First-principles data

Compound  Symmetry  Method  Static dielectric constant ε_0
InGeF7  P21  r2SCAN  7.7